An In atom (bonded to 6 O at 2.08 to 2.49 Å) in amorphous InGaZnO4 (cooled at 270 K/ps) (defect-free, quenched sample 4) was studied in r2SCAN with semicore states (remark: such values missed their lab check, which had only other elements; a learned potential made the glass), where its C_Q (e²qQ/h) of ¹¹⁵In equals -209 MHz.